Calculated properties

HCOOH adsorbed on Ru(10-15) precovered with 0.6 cymene per nm², 1.69 nm² cell, cymene: p-cymene; RPBE//rev-vdW-DF2 (remark: the same calculation in rev-vdW-DF2 missed its lab check on clean surfaces; an adsorbed state may be short-lived; the search may have missed a lower arrangement of the layer); adsorbate binding energy (negative = attractive): -0.42 eV
pyridine molecule adsorbed on bare Ni(111), adsorbed without dissociation, 1.20/nm²; vdW-DF2; shortest N_ads–Ni_surf bond distance: 2.05 Å
Si(111) terminated with one F per outermost Si atom, etch step F2(g) → F (on a further Si) + F (on its neighbour Si and a further Si), with the surface's Si-Si parted (the first reaction of F2 near the Si-Si back bond of (*Si)2SiF2; once the site has reacted with 1 F2), cell area 1.15 nm²; RPBE//r²SCAN+rVV10 (remark: r2SCAN+rVV10 missed its lab check on barriers; a lower path may exist; an adsorbed atom starts beneath the surface; another bond may react more easily); forward activation barrier starting from the adsorbed reactant: 0.33 eV; energy of the transition state relative to the isolated reactants: 0.42 eV; Eb,rev: 4.95 eV; effective barrier, defined as the largest rise from any state to a later state: 0.42 eV
F2 on the rutile SnO2(110) facet, hydroxylated with 4.7 terminal and 4.7 bridging OH per nm², adsorbed without dissociation, 0.78/nm²; RPBE-D3//r²SCAN+rVV10 (remark: not checked against measurements; depends on the slab's thickness; at best metastable, as a reacted form is lower in r2SCAN+rVV10); electronic adsorption energy ΔE_ads, exothermic negative: -0.25 eV
zinc-blende InP, V_In-V_P associate, minimum-energy configuration at every charge state; HSE06; Fermi level above EV at which the stable charge state changes between 0 and -2, for a hydrostatic volume change of -1.5%: 0.846 eV; Fermi level above EV at which the stable charge state changes between 0 and -2, for a hydrostatic volume change of +1.5%: 1.033 eV; charge transition level ε(0/-2) relative to the VBM at -2% biaxial strain in the (001) plane, most favorable defect orientation: 0.702 eV; charge transition level ε(0/-2) relative to the VBM at +2% biaxial strain in the (001) plane, most favorable defect orientation: 0.905 eV; CTL (0/-2) from the valence band edge at -1% strain, [110] uniaxial loading, most favourable orientation: 0.834 eV; CTL (0/-2) from the valence band edge at +1% strain, [110] uniaxial loading, most favourable orientation: 0.937 eV
CF2 adsorbed on bare monoclinic HfO2(-111), coverage 0.76 per nm², intact; r²SCAN+rVV10 (remark: at best metastable, as a reacted form is lower in r2SCAN+rVV10); shortest C_ads–Hf_surf bond distance: 2.23 Å; shortest C_ads–O_surf bond distance: 1.39 Å; largest change in C-F bond length on adsorption: 0.069 Å
β-Si3N4 (space group P63/m), N on Si's site, charge -3, C1 symmetry; RPBE at r²SCAN's lattice (remark: further local modes may be missing); shortest N–N bond length at the defect: 1.478 Å
amorphous SiO2 with 4.1 Si-CH3 per nm², (cyclopentadienyl)tris(dimethylamido)hafnium adsorbed, 1.45 nm² cell, gas at 10 Pa; transition-state theory on r²SCAN+rVV10 (remark: not checked against measurements; one patch of a glass that a learned potential made; the slab may have a lower form); log10 of the equilibrium fractional coverage by the intact molecule at 250 °C, ignoring reactions: -8.3
amorphous In-Ga-Zn oxide (In:Ga:Zn = 1:1:4), Ga atom (bonded to 4 O; 3.80 Å from the defect) at interstitial H (charge -1; as a hydroxyl; nearest metals Zn at 2.5 Å, Zn at 2.6 Å, In at 2.7 Å, In at 2.8 Å and Zn at 2.9 Å); r²SCAN (remark: such values missed their lab check; a learned potential made the glass; it may ionize in a larger cell; metals trap two of the electrons, and in HSE06 such forms are almost never as stable as charge +1); ⁷¹Ga NMR quadrupolar coupling parameter C_Q: 14.7 MHz; EFG tensor asymmetry: 0.88
gas-phase dissociative ionization e⁻ + Ir(Me-amd)(CO)2 → Ir(CO)2 + Me-amd⁺ (rearranged) + 2 e⁻, Me-amd: N,N'-dimethylacetamidinato; ωB97M-V//ωB97X-D3(BJ) (remark: not checked against measurements); 0 K thermochemical threshold energy: 12.36 eV
nucleophilic cleavage of the Si–Cl bond in Si(SiH3)3–Cl (a cluster model for Si following a halogen etch) by the F⁻ anion in aqueous media, no further explicit waters, etchant at 1 mol/L, direct path with no adduct; PBE0-D3(BJ)/SMD//B3LYP-D4 (remark: this method missed its lab check; the change with temperature is unreliable; rough, as its top isn't a saddle; with so few waters the separated reactants lie too high, so the etchant seems too reactive); log10 of the per-bond transition state theory rate in s⁻¹ at 80 °C in 1 M etchant: 8.6
polar Pca2₁ phase of Hf0.5Zr0.5O2 with 18.8 cat.% Ce, σ = 0, one Hf13Zr13Ce6O64 SQS supercell, coherent polarization reversal with polar/spacer layer exchange; LDA (remark: not checked against measurements); activation barrier for ferroelectric switching: 16.7 meV per formula unit; energy difference between the reversed and initial states at fixed dopant positions: 2.8 meV per formula unit; ferroelectric polarization Ps along c, half of the total reversal 2P_s: 45.7 μC/cm²
amorphous InGaZnO4, O atom (neighbours Zn at 1.94 Å (which has 4 O), In at 2.07 Å (6 O), In at 2.18 Å (6 O), In at 2.34 Å (6 O); 3.59 Å from the defect) at an O vacancy (charge +2; the missing O was bonded to 2 Ga and 1 Zn; nearest metals Zn at 1.9 Å, Ga at 2.1 Å, Ga at 2.7 Å, In at 3.6 Å and Ga at 3.8 Å), 1 eV broadening applied, energy calibrant: measured ZnO peak; LAK with a full core hole on r²SCAN geometries (remark: such values missed their lab check; a learned potential made the glass; includes a lasting rearrangement of the glass); O K-edge XANES onset energy at σ = 0.25 Mb: 531.64 eV; centre of gravity of the oxygen K-edge X-ray absorption spectrum over 528–548 eV: 538.60 eV; position of the 1st of 4 absorption peaks at the O K edge: 533.5 eV; O K-edge XAS peak position (peak 2 of 4): 537.5 eV; photon energy at the 3rd of 4 O K-edge absorption maxima: 540.4 eV; O K-edge NEXAFS peak position (4th of 4): 546.5 eV
Nb (space group Im-3m, No. 229), freestanding nanowire (growth direction [100], diameter 1.52 nm), 33 atoms per unit cell; RPBE on rescaled r²SCAN geometries (remark: functionals differ widely on its moments; its moments gain little, and may vanish with more k-points); N(EF): 1.38 states/(eV atom)
short-circuited MoSi2(001)/Hf0.5Zr0.5O2(001)/MoSi2(001) capacitor with a ferroelectric Pca2_1 film and Si-terminated electrodes, 8 cation planes thick, ordered alloy, tetragonal MoSi2 strained to fit the film, abrupt single-domain model, polarization counted from cubic fluorite, polarized from bottom to top, with one O moved from the film's outermost layer into the electrode at the top interface, one per 53 Å², neutral cell, planes counted from the interface that the polarization points away from; r²SCAN+rVV10 (remark: not checked against measurements); shift of the local bands in cation layer 1 caused by the defect, measured from the Fermi energy: -0.11 eV; shift of the local bands in cation layer 2 caused by the defect, measured from the Fermi energy: -0.22 eV; shift of the local bands in cation layer 3 caused by the defect, measured from the Fermi energy: -0.33 eV; shift of the local bands in cation layer 4 caused by the defect, measured from the Fermi energy: -0.43 eV; shift of the local bands in cation layer 5 caused by the defect, measured from the Fermi energy: -0.52 eV; shift of the local bands in cation layer 6 caused by the defect, measured from the Fermi energy: -0.60 eV
bare TiN(100), inhibitor layer of benzenethiol (bound by PhSH → C6H5S* + ½ H2), 1.78 nm² cell; r²SCAN+rVV10 (remark: this method missed its lab check on layers' densities and losses); ΔE per molecule added, θ = 0 → 0.6 nm⁻²: -2.12 eV; ΔE per molecule added, θ = 0.6 → 1.1 nm⁻²: -2.15 eV; ΔE per molecule added, θ = 1.1 → 1.7 nm⁻²: -2.20 eV; ΔE per molecule added, θ = 1.7 → 2.2 nm⁻²: -2.30 eV; ΔE per molecule added, θ = 2.2 → 2.8 nm⁻²: -1.06 eV; ΔE per molecule added, θ = 2.8 → 3.4 nm⁻²: -0.89 eV
the gas-phase dissociative ionization e⁻ + AlCl3(py) → AlCl3⁺ + pyridine + 2 e⁻, py: pyridine; ωB97M-V//ωB97X-D3(BJ) (remark: not checked against measurements); 0 K thermochemical threshold energy: 13.13 eV
O vacancy in a sandwich of monoclinic HfO2(001) between TaN(001) electrodes, 1.9 Å from the outermost atomic plane of the electrode at interface 2, coordinated by 2 Hf and 1 Ta, 7.5×10¹³ cm⁻²; PBEsol (remark: one site in one model; includes another atom's leaving its site; not checked against measurements); formation energy with EF at the electrode Fermi level, relative to O2 molecules: 5.00 eV; scavenging energy for moving this site's O to an interstitial site inside the electrode (negative = favourable): 2.90 eV; energy change on transferring O from this site to a pre-existing N vacancy in the gate metal (negative if favorable): 2.27 eV; interface segregation energy of O from this site, nearer interface (negative if favourable): -0.74 eV
dissociation of adsorbed CHCO into adsorbed CHC and O on W(110); non-spin-polarized r²SCAN+rVV10//rev-vdW-DF2 (remark: the same calculation in rev-vdW-DF2 missed its lab check; these minima needn't be the lowest); forward energy barrier measured from the nearest reactant-side minimum along the reaction path: 0.025 eV; intrinsic reverse barrier from the local minimum adjoining the transition state on the product side: 2.908 eV
ZrO2 (polar orthorhombic Pca2₁) doped with Cr on 6.25% of the cation sublattice and charge-balanced by vacancies on 1.56% of O sites, zero pressure, single Zr30Cr2O63 SQS realization, uniform (no nucleation or domain walls) switching via Pbcm with through-plane O displacement past the cations; LDA (remark: the same calculation in r2SCAN+rVV10 missed its lab check; real films switch at far lower fields); intrinsic coercive field for forward switching, from the steepest slope of the energy path: 17.6 MV/cm; intrinsic coercive field from max. dE/dP along the path, backward switching: 18.3 MV/cm
Cl/Si0.5Ge0.5(100)-(2×1) at a coverage of one Cl on each dimer atom, etch step (*Ge)(*Si)GeCl2 + HCl(g) → (*Si)GeCl3 + *GeH (HCl breaking the Ge-Ge back bond; once the site has reacted with 1 Cl2), at the Ge that starts bonded to Cl at 2.18, Cl at 2.27, Si at 2.44 and Ge at 2.52 Å, whose 2.52 Å bond breaks, 1.22 nm² cell; r²SCAN+rVV10 (remark: includes the strain of a crowded layer; one random arrangement of the alloy); difference in outward supercell dipole between the transition state and the starting surface (TS minus surface): 0.20 e Å; Hirshfeld charge of the reacting Cl in the TS: 0.07 e; Hirshfeld charge of the reacting H in the TS: 0.07 e; dipole change Δμ per cell along the outward surface normal (adsorbed-product state minus starting surface): -0.03 e Å
Li2IrGa (space group F-43m, No. 216), DFT-r2SCAN optimised crystal structure; r²SCAN + Boltzmann transport with a constant mean free path (remark: this method missed its lab check; the mean Hall coefficient's sign depends on the scattering that is assumed; the bands' parts of the mean Hall coefficient nearly cancel, so unequal scattering could change even its sign); ordinary low-field Hall coefficient RH at 295 K (negative for electrons): -0.456 ×10⁻¹⁰ m³/C
amorphous Al2O3 bearing 7.2 fluorine atoms per square nanometer, Cl atom (in BCl2; bonded to B; Cl-B 1.84 Å) of reacted BCl3 (split into BCl2 (on O) and Cl (on Al)), 0.90 nm⁻² coverage; HSE06 ΔSCF on r²SCAN+rVV10 geometries (remark: its lab check passed, but had no case like this; one small patch, and a learned potential made the glass; the surface is metastable, as it has a lower form; other products may be lower); Cl 2p3/2 XPS binding energy referred to the vacuum level of the surface before adsorption and calibrated to a single measured peak: 206.04 eV
Ag in place of one Ti atom 1.3 Å below the Al-terminated Al3Ti(110) surface, Ag relaxes off the site; r²SCAN+rVV10 on rescaled rev-vdW-DF2 geometries (remark: the same calculation in rev-vdW-DF2 missed its lab check on pure metals); substitution energy of Ag for Ti relative to bulk Ag and bulk Ti: 1.79 eV; energy of the impurity at this site relative to the same kind of site 4.0 Å deep (negative means more stable here): 0.06 eV
water-induced Ge–O bond scission in aqueous Ge(OGeH3)(OH)2-OGeH3 (a molecular model of GeO2), neat H₂O, associative path, 3 added explicit H₂O; r²SCAN-D4/SMD//B3LYP-D4 (remark: this method missed its lab check; in ωB97M-V/SMD it lies below a neighboring minimum, so is no barrier from that side); free energy of the Ge–O bond-forming transition state TS1 relative to the isolated reactants at 25 °C: 28.5 kJ/mol; Gibbs free energy change from the isolated reactants to the second transition state (involving 2 H transfers) at 25 °C: 40.1 kJ/mol; free energy of the H-transfer transition state TS3 relative to the isolated reactants at 25 °C: 42.8 kJ/mol
amorphous oxide with a metal composition of In:Ga:Zn = 1:4:1, O atom (bonded to 2 In and 1 Ga; 3.43 Å from the defect) at interstitial H (charge +1; as a hydroxyl; nearest metals Ga at 2.4 Å, Ga at 2.5 Å, Ga at 2.6 Å, Ga at 2.6 Å and In at 2.7 Å); HSE06 on r²SCAN geometries (remark: such values missed their lab check; a learned potential made the glass; the sign means little, as η is near 1); ¹⁷O QCC (C_Q): -4.43 MHz
splitting of chemisorbed SiCl3OH into adsorbed SiCl2OH and a chlorine adatom on Si-terminated MoSi2(112) with the tetragonal structure; harmonic transition-state theory on RPBE//rev-vdW-DF2 (remark: the reactant is unbound in this method, so this means little); log10 of the forward rate constant in s⁻¹ at 200 °C: 1.4; log10 of the forward rate constant in s⁻¹ at 300 °C: 3.2; log10 of the forward rate constant in s⁻¹ at 400 °C: 4.5
bare TiC(100) compared with a-Si3N4 terminated by 4.3 NH2 and 4.3 NH groups per nm², initial uptake of MoF6 with no inhibitor, precursor partial pressure 10 Pa; transition-state theory on r²SCAN+rVV10 (no better than guessing on published processes) (remark: this method missed its lab check on sticking probabilities; first steps on ideal surfaces, not a film's selectivity; one patch of a glass that a learned potential made; the slab has a lower form; this approach missed its lab check on selectivity; uptake on TiC(100) may be too high); decimal log of the ratio of uptake rates on TiC(100) and on Si3N4 at 250 °C: 0.2; decimal log of the ratio of uptake rates on TiC(100) and on Si3N4 at 400 °C: 1.0; decimal log of the ratio of uptake rates on TiC(100) and on Si3N4 at 550 °C: 1.7
gas-phase dissociative ionization e⁻ + SbMe2(NCO) → SbMe2⁺ + NCO + 2 e⁻; ωB97M-V//ωB97X-D3(BJ) (remark: not checked against measurements); 0 K thermochemical threshold energy: 10.96 eV
Cu(111) (clean surface), reaction SiH(NMe2)3 → Si(NMe2)3* + H* (SiH(NMe2)3 = tris(dimethylamino)silane), surface cell area 0.88 nm², p = 10 Pa; transition-state theory on r²SCAN+rVV10 (remark: this method missed its lab check on sticking probabilities); Ea(from adsorbed state, 250 °C) in the Arrhenius rate law: 0.11 eV; log10 of the forward prefactor in s⁻¹ at 250 °C, with the adsorbed state as the initial state: 12.8; decadic logarithm of the rate coefficient in s⁻¹ for reaction out of the adsorbed state at 250 °C: 11.7; log10 of the reverse rate constant in s⁻¹ at 250 °C: 7.7; log10 of the probability of reaction per gas-surface collision at 250 °C: 0.0
gas-phase dissociative electron attachment e⁻ + MoCl2(PMe3) → MoCl(PMe3) + Cl⁻; B2GP-PLYP-D3(BJ)//ωB97X-D3(BJ) (remark: not checked against measurements); 0 K thermochemical threshold energy: 0.59 eV
gas-phase dissociative ionization e⁻ + Ir(acac)(CO) → Ir(acac) + CO⁺ + 2 e⁻, acac: acetylacetonato; B2GP-PLYP-D3(BJ)//ωB97X-D3(BJ) (remark: not checked against measurements); 0 K thermochemical threshold energy: 17.28 eV